DFT results

formula & symmetry & system & method & remark & surface energy [J/m2] & lab value \\
\hline
(010)-oriented NbMo2TiC4 surface & C2/m, No. 12 & t_film = 7.7 Å & HSE06 & doubtful: it includes the strain energy of another functional's geometry & 3.26 & - \\
(001)-oriented beta-OsP4 surface & P-1, No. 2 & t_film = 4.7 Å & MACE-MPA-0 (machine-learned potential) & - & 1.43 & - \\
ScCoPtGa & F-43m & (110) surface, 4.3 Å film & PET-OMat-S (machine-learned potential) & - & 1.17 & - \\
(100)-oriented Mo2Nb6Ta surface & C2/m, No. 12 & t_film = 4.9 Å & PBEsol & - & 2.94 & - \\
(010)-oriented CoPS surface & Pmn2_1, No. 31 & t_film = 13.1 Å & SCAN+rVV10 & doubtful: it includes the strain energy of another functional's geometry & 1.90 & - \\
InNiO3 & R3c & (11-20) surface, 10.4 Å film & PET-OMat-S (machine-learned potential) & - & 1.06 & - \\
SrPdAs & P63/mmc & (11-20) surface, 4.2 Å film & HISS & doubtful: it includes the strain energy of another functional's geometry & 1.03 & - \\
(11-20)-oriented AlMo2C surface & R3m, No. 160 & t_film = 4.5 Å & LDA & doubtful: it includes the strain energy of another functional's geometry & 2.90 & - \\
(0001)-oriented Al4Co3 surface & R-3m, No. 166 & t_film = 6.4 Å & HSE03 & doubtful: it includes the strain energy of another functional's geometry & 1.82 & - \\
CaLaAsSe & R3m & (11-20) surface, 12.8 Å film & r²SCAN+SOC & doubtful: it includes the strain energy of another functional's geometry & 1.02 & - \\
(001)-oriented Bi2O2S surface & Pnnm, No. 58 & t_film = 9.5 Å & HSE06 & - & 0.61 & - \\
(010)-oriented ZnCa5O6 surface & C2/m, No. 12 & t_film = 14.9 Å & PBEsol+U & doubtful: it includes the strain energy of another functional's geometry & 1.41 & - \\
(11-20)-oriented PdScSi surface & P-6m2, No. 187 & t_film = 4.2 Å & r²SCAN & - & 1.73 & - \\
(010)-oriented InAg2 surface & Pnma, No. 62 & t_film = 4.2 Å & HSE06 & doubtful: it includes the strain energy of another functional's geometry & 0.69 & - \\
V2CuGa & P21/m & (001) surface, 8.3 Å film & r²SCAN+SOC & doubtful: it includes the strain energy of another functional's geometry & 1.27 & - \\
(0001)-oriented Nb3Ta4 surface & R-3m, No. 166 & t_film = 19.8 Å & r²SCAN & - & 2.85 & - \\
(110)-oriented CrNb surface & Pm-3m, No. 221 & t_film = 10.8 Å & LDA & doubtful: it includes the strain energy of another functional's geometry & 3.05 & - \\
(101)-oriented Au2Sc3Mg surface & P4/mmm, No. 123 & t_film = 13.0 Å & LDA & doubtful: it includes the strain energy of another functional's geometry & 1.48 & - \\
PtCu2Al & C2/m & (010) surface, 5.5 Å film & PET-OMat-S (machine-learned potential) & - & 1.71 & - \\
(101)-oriented Fe2SrP2 surface & I4/mmm, No. 139 & t_film = 3.6 Å & PBEsol & - & 1.63 & - \\
Zr2Ta2MoC5 & Imm2 & (010) surface, 4.5 Å film & r²SCAN+rVV10 & - & 1.91 & - \\
(10-11)-oriented alpha-Ti surface & - & t_film = 11.0 Å & PBEsol & - & 2.12 & Ti (P63/mmc): mean surface energy 1.7 J/m² \\
(110)-oriented Cs5HF4 surface & I4/m, No. 87 & t_film = 6.7 Å & PBEsol+D3(BJ) & doubtful: it includes the strain energy of another functional's geometry & 0.40 & - \\
(110)-oriented Bi5Ga2Ba5 surface & C2/m, No. 12 & t_film = 9.0 Å & PBEsol & - & 0.54 & - \\